{"compound": "V_O near the a-Al2O3/1L-WSe2 interface", "system": "2.5 Å from interface 2 on the amorphous Al2O3 side, site bound to 3 Al, Fermi energy at the valence band edge of the WSe2 monolayer, chemical potential from molecular O2", "method": "HSE06+D3(BJ)", "remark": "one site in one model; not converged with the cell's size; a lower structure may be missing; not checked against measurements", "defect formation energy E_f for q = +2 [eV]": 5.28}